[LDA on r²SCAN+rVV10 geometries] freestanding (101)-oriented monoclinic ZrO2 (P21/c) thin film with a thickness of 5 cation layers, clean surface (remark: not checked against measurements): surface energy (mean of both faces) = 1.86 J/m2, energy relative to the bulk monoclinic (P21/c) phase = 962.9 meV per cation, magnitude of the difference between its faces' vacuum levels = 0.00 eV
[one-shot HSE06 on r²SCAN+rVV10 orbitals and geometries] freestanding (001)-oriented monoclinic Hf0.5Zr0.5O2 (P21/c) thin film with a thickness of 4 cation layers, alternating Hf and Zr planes, 2 O per surface per 27 Å² cell replaced by 2 F each (remark: not checked against measurements): surface energy (mean of both faces, relative to the crystal and free HF and H2O at 0 K) = -0.98 J/m2, energy relative to the bulk monoclinic (P21/c) phase and free HF and H2O at 0 K = -406.5 meV per cation, energy of the crystal that it was cut from relative to the bulk monoclinic (P21/c) phase = 0.1 meV per cation, energy change from the bare film (per O replaced by 2 F, taking up HF and giving off H2O, negative if favorable) = -2.073 eV, change in ionisation energy from the bare film (from the bulk band edge, mean of both faces) = 1.74 eV
[r²SCAN on r²SCAN+rVV10 geometries] free-standing TiO2 in the rutile structure (P42/mnm, (110) slab, thickness = 6 cation layers), clean surface (remark: not checked against measurements): surface energy (mean of both faces) = 0.63 J/m2, magnitude of the difference between its faces' vacuum levels = 0.00 eV
[r²SCAN on r²SCAN+rVV10 geometries] vacuum-separated HfO2 (100) slab containing 6 cation planes and constructed from the non-centrosymmetric orthorhombic structure (space group Pca2_1), polar axis along c, 1 HF adsorbed on each surface per 25 Å² cell (remark: not checked against measurements): surface energy (mean of both faces, relative to the crystal and free HF at 0 K) = 0.12 J/m2, energy relative to the bulk monoclinic (P21/c) phase and free HF at 0 K = 94.3 meV per cation, energy of the crystal that it was cut from relative to the bulk monoclinic (P21/c) phase = 61.7 meV per cation, energy change from the bare film (per HF taken up, negative if favorable) = -2.488 eV
[RPBE//rev-vdW-DF2] CoSi (space group P213), (110) surface, outer planes as cut: Co/Co/CoSi/Si at depths of 0.0/0.2/0.9/1.5 Å (remark: not checked against measurements): surface energy (at mid-range chemical potentials) = 2.76 J/m2
[r²SCAN+rVV10//rev-vdW-DF2] CuAl2 (space group I4/mcm), (112) surface, outer planes as cut: Al/Al/Al2Cu2/Al at depths of 0.0/0.8/1.4/2.1 Å, axes: 6.0 × 6.0 × 4.9 Å (remark: not checked against measurements; in this method the crystal is unstable against its neighbouring phases): surface energy (at mid-range chemical potentials) = 1.30 J/m2
[PBEsol on r²SCAN+rVV10 geometries] a free-standing (10-10) film of 6 cation layers cut from wurtzite (P63mc) ZnO, 2×1 cell, with 3 HF taken up on each face per 34 Å² cell (remark: not checked against measurements): surface energy (mean of both faces, relative to the crystal and free HF at 0 K) = -0.70 J/m2, energy relative to the bulk wurtzite (P63mc) phase and free HF at 0 K = -122.1 meV per cation, energy change from the bare film (per HF taken up, negative if favorable) = -1.187 eV
[r²SCAN+rVV10] free-standing (110) film of 8 cation layers cut from zinc blende (F-43m) GaN, pristine surface, indexed using lattice parameters 4.5, 4.5 and 4.5 Å (remark: not checked against measurements): surface energy (mean of both faces) = 2.26 J/m2, energy relative to the bulk wurtzite (P63mc) phase = 518.1 meV per cation, energy of the crystal that it was cut from relative to the bulk wurtzite (P63mc) phase = 13.6 meV per cation, magnitude of the difference between its faces' vacuum levels = 0.00 eV
[PBEsol on r²SCAN+rVV10 geometries] a free-standing (0001) film of 8 cation layers cut from α (corundum, R-3c) Al2O3, indexed on a 4.8 × 4.8 × 13.0 Å cell, with 1 × (O replaced by 2 Cl) on each face per 20 Å² cell (remark: not checked against measurements): surface energy (mean of both faces, relative to the crystal and free HCl and H2O at 0 K) = 1.49 J/m2, energy relative to the bulk α (corundum, R-3c) phase and free HCl and H2O at 0 K = 227.0 meV per cation, energy change from the bare film (per O replaced by 2 Cl, taking up HCl and giving off H2O, negative if favorable) = -0.443 eV, magnitude of the difference between its faces' vacuum levels = 0.00 eV
[GGA-PBEsol] tungsten disilicide, (1 1 -1) face, C11b structure, unreconstructed, vicinal to (110), second lowest-energy edge termination in PBEsol at midway chemical potentials, whose least coordinated atom is Si with 5 neighbours, stoichiometric (remark: not checked against measurements): surface energy = 2.71 J/m2
[RPBE//rev-vdW-DF2] Ni2Al3 (space group #164), (10-11) surface plane, outer planes as cut: Ni/Ni/Al/Al2 at depths of 0.0/0.1/1.4/1.5 Å, axes: 4.0 × 4.0 × 4.9 Å (remark: not checked against measurements): surface energy (at mid-range chemical potentials) = 2.58 J/m2
[optB88-vdW//rev-vdW-DF2] Ni2Si (space group Pnma), (101) surface, outer planes as cut: Si/Ni/Ni/Ni at depths of 0.0/0.2/0.3/0.7 Å, axes: 5.0 × 3.7 × 7.0 Å (remark: not checked against measurements): surface energy (at mid-range chemical potentials) = 1.95 J/m2
[RPBE//rev-vdW-DF2] scandium trialuminide (space group #221), (110) surface plane, outer planes as cut: Al2/AlSc/Al2/AlSc at depths of 0.0/1.4/2.9/4.3 Å (remark: not checked against measurements): surface energy (at mid-range chemical potentials) = 1.25 J/m2
[LDA on r²SCAN+rVV10 geometries] β-Ga2O3(100) slab in vacuum (8 cation layers, bulk space group C2/m), pristine surface, indexed using lattice parameters 12.2, 3.0 and 5.8 Å (remark: not checked against measurements): surface energy (mean of both faces) = 0.77 J/m2, energy relative to the bulk β (C2/m) phase = 106.4 meV per cation, magnitude of the difference between its faces' vacuum levels = 0.00 eV
[optB88-vdW//rev-vdW-DF2] vanadium disilicide (space group #180), (10-11) surface plane, outer planes as cut: Si/Si2/Si/VSi at depths of 0.0/0.6/1.2/1.7 Å (remark: not checked against measurements): surface energy (at mid-range chemical potentials) = 2.10 J/m2
[rev-vdW-DF2] iridium monosilicide (space group #62), (110) surface plane, outer planes as cut: Si/Ir2/Si/Si at depths of 0.0/0.5/1.0/1.4 Å, axes: 5.6 × 3.3 × 6.3 Å (remark: not checked against measurements): surface energy = 2.28 J/m2
[optB88-vdW//rev-vdW-DF2] scandium monosilicide (space group #63), (110) surface plane, outer planes as cut: Sc/Sc/Si/Si at depths of 0.0/1.0/2.1/2.7 Å, axes: 4.0 × 9.9 × 3.7 Å (remark: not checked against measurements): surface energy (at mid-range chemical potentials) = 2.38 J/m2
[GGA-PBEsol] ruthenium aluminide (space group #221), (501) surface plane, unreconstructed, vicinal to Al-ended (100), lowest-energy edge termination in PBEsol at midway chemical potentials, whose least coordinated atom is Al with 6 neighbours, with 0.5 more Al atoms per period than the crystal and its terraces would have (remark: not checked against measurements): surface energy (chemical potentials midway between the pure elements' limits) = 1.68 J/m2
[r²SCAN+rVV10//rev-vdW-DF2] cobalt disilicide (space group #225), (331) surface plane, outer planes as cut: Co/Si/Si/Co at depths of 0.0/0.3/0.9/1.2 Å (remark: not checked against measurements): surface energy (at mid-range chemical potentials) = 2.75 J/m2
[rev-vdW-DF2] Al3Ti (space group I4/mmm), (110) surface, outer planes as cut: Al2/AlTi/Al2/AlTi at depths of 0.0/1.4/2.7/4.1 Å, axes: 3.8 × 3.8 × 8.6 Å (remark: not checked against measurements): surface energy (at mid-range chemical potentials) = 1.44 J/m2, surface energy (Al-poor limit) = 1.54 J/m2, surface energy (Al-rich limit) = 1.34 J/m2
[RPBE//rev-vdW-DF2] palladium silicide (space group #189), (10-11) surface plane, outer planes as cut: Si/Pd/Pd/Pd at depths of 0.0/0.2/0.7/1.0 Å (remark: not checked against measurements): surface energy (at mid-range chemical potentials) = 1.29 J/m2
[r²SCAN+rVV10//rev-vdW-DF2] zirconium trialuminide (space group #139), (103) surface plane, outer planes as cut: Al/Zr/Al/Al at depths of 0.0/0.5/0.8/1.2 Å, axes: 4.0 × 4.0 × 17.3 Å (remark: not checked against measurements): surface energy (at mid-range chemical potentials) = 2.18 J/m2
[rev-vdW-DF2] WAl5 (space group P6322), (10-10) surface, outer planes as cut: Al4/Al3W/Al3W/Al4 at depths of 0.0/1.4/2.8/4.2 Å (remark: not checked against measurements): surface energy (at mid-range chemical potentials) = 1.50 J/m2, surface energy (Al-poor limit) = 1.55 J/m2, surface energy (Al-rich limit) = 1.45 J/m2
[RPBE on rescaled PBEsol geometries] Ru (space group P63/mmc), (0001) surface, unreconstructed (remark: not checked against measurements): surface energy = 2.39 J/m2
[optB88-vdW//rev-vdW-DF2] Rh2Si (space group #62), (001) surface plane, outer planes as cut: Si/Rh/Rh/Si at depths of 0.0/0.3/1.3/1.6 Å, axes: 5.5 × 3.9 × 7.4 Å (remark: not checked against measurements): surface energy (at mid-range chemical potentials) = 2.17 J/m2
[r²SCAN+rVV10 on rescaled PBEsol geometries] molybdenum disilicide, (2 1 -3) face, C11b structure, unreconstructed, vicinal to (110) (remark: not checked against measurements): surface energy = 2.82 J/m2
[GGA-PBEsol] lead (space group #225), (223) surface plane, vicinal to (111), no surface reconstruction (remark: not checked against measurements): surface energy = 0.42 J/m2 [experimental value: Pb (fcc, Fm-3m): mean surface energy = 0.6 J/m²]
[r²SCAN+rVV10 on rescaled PBEsol geometries] titanium nitride (space group #225), (221) surface plane, unreconstructed, vicinal to N-terminated (111), most stable step-edge termination (PBEsol, mid-range chemical potentials), lowest-coordinated atom 3-fold N, deficit of 0.67 N atoms per period relative to bulk plus terraces (remark: not checked against measurements): surface energy (chemical potentials midway between the pure elements' limits) = 3.28 J/m2